{"compound": "YNiGa2Al4", "space_group": "P4/mmm, tetragonal", "method": "DFT (PBEsol)", "heat of formation [eV atom⁻¹]": -0.51}
{"compound": "SrCaOTe", "space_group": "P6_3mc, hexagonal", "method": "r2SCAN+D3(BJ)-ATM", "heat of formation [eV atom⁻¹]": -2.28}
{"compound": "Mn2Fe2InGa3", "space_group": "Fmmm", "method": "DFT (r2SCAN)", "remark": "not the ground state; doubtful", "heat of formation [eV atom⁻¹]": -0.04}
{"compound": "SrAgGaGe2", "space_group": "I-4m2", "method": "DFT (PBEsol)", "heat of formation [eV atom⁻¹]": -0.37}